Q: What does r2SCAN give for an O atom (bonded to 2 In and 1 Ga; 1.87 Å from the defect) at interstitial H (charge +1; as a hydroxyl; nearest metals In at 2.3 Å, In at 2.6 Å, Zn at 2.6 Å, In at 2.6 Å and In at 2.8 Å) in non-crystalline In–Ga–Zn oxide with [In]:[Ga]:[Zn] = 4:1:1 (remark: such values missed their lab check; a learned potential made the glass)?
A: The quadrupole coupling C_Q of ¹⁷O is 4.39 MHz and the field-gradient asymmetry η is 0.34.

Q: What does r2SCAN+rVV10 give for MoF6 on chlorinated rutile TiO2(110) (2.6 terminal Cl and 2.6 bridging Cl per nm²) (coverage 0.87 per nm², intact)?
A: The shortest bond from adsorbate F to surface Ti is 2.30 Å and the largest change in Mo-F bond length on adsorption is 0.059 Å.

Q: What does r2SCAN+rVV10 give for a top Al atom (originally bonded to 3 O) carrying 3 OCH3 (the surface has 3 H on its O atoms) on a-Al2O3 surface, no adsorbates (1.11 nm² cell) (remark: one patch of a glass that a learned potential made)?
A: The Bader charge of the Al atom is 2.59 e, the total Bader charge of the ligands is -2.59 e, the outward displacement of the Al atom is 0.91 Å, the length of the Al atom's shortest bond to the surface is 1.86 Å and the number of the Al atom's remaining bonds to the surface is 2.

Q: What does HSE06 on r2SCAN+rVV10 geometries give for O-for-N substitution at the (21-30) 180° domain wall of wurtzite-structure AlN (an IDB* with a kink every 2½ cells, whose step moves those kinks, charge +1, one defect per 123 Å² of wall) (remark: not checked against measurements; uncorrected for its images' field, which can attract the wall)?
A: The barrier for the wall to step through the defect (easier direction) is 1.100 eV, the barrier for the wall to step through the defect (harder direction) is 1.104 eV, the highest overall climb for the wall to pass the defect (easier direction) is 1.643 eV and the highest overall climb for the wall to pass the defect (harder direction) is 1.655 eV.

Q: What does harmonic transition-state theory on optB88-vdW//rev-vdW-DF2 give for Al(C2H5)I2* dissociation to Al(C2H5)I* + I* on the (110) face of the γ phase of TiAl, Al-terminated (remark: the same calculation in rev-vdW-DF2 missed its lab check on barriers)?
A: The log10 of the forward rate constant in s⁻¹ (200 °C) is 11.9, the log10 of the forward rate constant in s⁻¹ (300 °C) is 11.9, the log10 of the forward rate constant in s⁻¹ (400 °C) is 12.0, the log10 of the backward rate constant in s⁻¹ (300 °C, per site at unit coverages) is 11.6 and the log10 of the reaction probability per collision from the gas (300 °C) is 0.0.

Task: estimate the harmonic transition-state theory on rev-vdW-DF2 result for the dissociation of adsorbed CNHC into adsorbed CNC and H on Ni(111) (remark: this method missed its lab check on barriers).
Answer: log10 of the forward rate constant in s⁻¹ (200 °C) 1.6, log10 of the forward rate constant in s⁻¹ (300 °C) 3.6, log10 of the forward rate constant in s⁻¹ (400 °C) 5.0 and log10 of the backward rate constant in s⁻¹ (300 °C, per site at unit coverages) 0.8

Q: What does rev-vdW-DF2//r2SCAN+rVV10 give for the reaction O-H* + Ru(EtCp)(dmpd) → O-Ru(EtCp)* + Hdmpd (Ru(EtCp)(dmpd) = (2,4-dimethylpentadienyl)(ethylcyclopentadienyl)ruthenium) on amorphous HfO2 with 6.7 OH per nm² (1.19 nm² cell) (remark: not checked against measurements; one patch of a glass that a learned potential made)?
A: The reaction energy (from the separated reactants to the adsorbed products) is -0.54 eV, the reaction energy (from the separated reactants to the separated products) is 0.59 eV and the desorption energy of the gaseous product is 1.13 eV.

Task: estimate the r2SCAN result for an O atom (bonded to 2 Ga and 1 Zn; 2.69 Å from the defect) at an O vacancy (charge +2; the missing O was bonded to 3 Ga; nearest metals Ga at 1.9 Å, Ga at 1.9 Å, Ga at 2.4 Å, Zn at 2.7 Å and Zn at 3.1 Å) in non-crystalline In–Ga–Zn oxide with [In]:[Ga]:[Zn] = 1:3:2 (remark: such values missed their lab check; a learned potential made the glass).
Answer: quadrupole coupling C_Q of ¹⁷O 6.15 MHz and field-gradient asymmetry η 0.76

Q: What does r2SCAN+rVV10//rev-vdW-DF2 give for Al(dmap)I adsorbed on Al/Ni-terminated NiAl(110) (dmap: 1-dimethylamino-2-propoxide) (remark: the same calculation in rev-vdW-DF2 missed its lab check)?
A: The formation energy (against Al(s), CH4(g), H2O(g), NH3(g), HI(g) and H2(g)) is 0.27 eV.

Q: What does r2SCAN+rVV10//rev-vdW-DF2 give for the reaction Ti(Cp)* + H* → Ti* + CpH* on Si-terminated C54-TiSi2(111) (remark: the same calculation in rev-vdW-DF2 missed its lab check; only an estimate, as no saddle converged)?
A: The activation barrier from the separately adsorbed reactants is 2.65 eV.

Q: What does RPBE give for adsorbed OH on bare W(110) (coverage 0.88 per nm², intact)?
A: The shortest bond from adsorbate O to surface W is 2.15 Å.

Q: What does HSE06 on r2SCAN geometries give for an O atom (bonded to 2 In, 1 Ga and 1 Zn; 3.49 Å from the defect) at an O vacancy holding two H (charge +2; as one H on metal and a hydroxyl; the missing O was bonded to 3 In and 1 Ga; nearest metals Ga at 1.8 Å, In at 2.3 Å, In at 2.5 Å, In at 2.5 Å and Ga at 3.6 Å) in non-crystalline In–Ga–Zn oxide with [In]:[Ga]:[Zn] = 2:1:2 (remark: such values missed their lab check; a learned potential made the glass)?
A: The quadrupole coupling C_Q of ¹⁷O is 4.27 MHz.

Task: estimate the harmonic transition-state theory on RPBE//rev-vdW-DF2 result for the reaction PhEt* → cyclo[C(CHCH3)CHCHCHCHCH]* + H* on Ru(10-11) (PhEt: ethylbenzene).
Answer: log10 of the forward rate constant in s⁻¹ (200 °C) 11.6, log10 of the forward rate constant in s⁻¹ (300 °C) 11.8, log10 of the forward rate constant in s⁻¹ (400 °C) 12.0, log10 of the backward rate constant in s⁻¹ (300 °C, per site at unit coverages) 6.7 and log10 of the reaction probability per collision from the gas (300 °C) -1.4

Q: What does ωB97M-V//ωB97X-D3(BJ) give for the gas-phase dissociation NEtMe2⁺ → CH2NMe2⁺ + CH3 (parent molecule: ethyldimethylamine) (remark: not checked against measurements)?
A: The dissociation energy at 0 K is 1.31 eV.

Task: estimate the B2GP-PLYP-D3(BJ)//ωB97X-D3(BJ) result for the gas-phase dissociative electron attachment e⁻ + RhO2 → RhO⁻ + O (remark: not checked against measurements).
Answer: thermochemical threshold energy at 0 K 3.32 eV

Task: estimate the r2SCAN result for diffusion of the Si self-interstitial along the coincidence interface of tetragonal MoSi2(110) with Si-terminated 3C-SiC(111) (matched at 4:9 surface cells, rotated by 0.1°, SiC strained by -2% and -2.3%) (remark: this method missed its lab check; an idealized interface).
Answer: segregation energy from the same defect in bulk MoSi2 (negative if bound) -3.34 eV

Task: estimate the HISS result for N-vacancy defect near the interface between Si4O5N2 and Si(001) (0.6 Å into the Si from interface 1, at a site bonded to 3 Si) (remark: one site in one model; shallow levels aren't counted; the carrier is trapped on other atoms nearby).
Answer: stable charge with the Fermi level at the VBM of Si 1 e and stable charge with the Fermi level at the CBM of Si -1 e

Q: What does PBEsol on r2SCAN geometries give for slip by 1/2[1-10] on the (110) plane in BN [F-43m, cubic] (remark: not checked against measurements)?
A: The unstable stacking fault energy (relaxed only along the normal) is 8529 mJ/m².

Task: estimate the PBE0-D3(BJ) result for the gas-phase reaction Ta(OMe)5 + SiH4 → TaH(OMe)4 + SiH3(OMe) (remark: not checked against measurements).
Answer: reaction enthalpy at 298 K 45.2 kJ/mol and reaction entropy at 298 K and 1 bar 29 J/(mol K)

Q: What does optB88-vdW//r2SCAN+rVV10 give for the reaction C2H3O2* + H2O → AcOH + OH* at a full inhibitor layer of acetic acid (bound by AcOH → C2H3O2* + ½ H2; 5.6 per nm²) on bare TiN(100) (1.78 nm² cell) (remark: r2SCAN+rVV10 missed its lab check on layers' densities and losses; a higher saddle may lie on the way; the saddle may be that of another motion; the top comes before the co-reactant splits)?
A: The activation barrier (from the adsorbed state) is 1.34 eV and the transition-state energy (relative to the separated reactants) is 0.64 eV.

Task: estimate the rev-vdW-DF2//PBE0-D3(BJ) result for the gas-phase reaction AlH2(MeCp) → AlH + MeCpH (MeCpH: 1-methylcyclopentadiene) (remark: not checked against measurements).
Answer: reaction enthalpy at 298 K 193.0 kJ/mol

Task: estimate the PBEsol ΔSCF on r2SCAN geometries result for F on O's site next to interstitial H in monoclinic ZrO2 [P21/c] (charge 0, on the O site with 3 Zr at 2.05 to 2.16 Å, atom: F with 3 Zr at 2.17 to 2.31 Å and 6 O at 2.54 to 2.81 Å, part of the defect) (remark: such values missed their lab check, which had only other elements).
Answer: core-level F 1s binding-energy shift (relative to F on O's site at charge +1) -0.50 eV

Q: What does r2SCAN+rVV10 give for the initially clean wurtzite ZnO(10-10) surface after adsorption of 0.7 HBr molecules per nm² (1.34 nm² cell) (remark: from a provisional projection)?
A: The mean ICOHP of the intact back bonds to O before the modification (surface Zn bonded to 1 Br of the added atoms) is -2.41 eV and the mean ICOHP of the intact back bonds to O after the modification (surface Zn bonded to 1 Br of the added atoms) is -1.94 eV.

Q: What does HSE06-D3(BJ)//r2SCAN+rVV10 give for the reaction MeSO3H → O3SMe* + H* (by O-H scission, opening one of the surface's Si-O bonds; MeSO3H = methanesulfonic acid) on methylated amorphous SiO2 as a model for SiOCH, with 2.8 Si–CH3 nm⁻² and 1.4 OH nm⁻² (1.45 nm² cell) (remark: not checked against measurements; one patch of a glass that a learned potential made; the slab may have a lower form)?
A: The reaction energy (from the separated reactants to the adsorbed products) is 0.33 eV.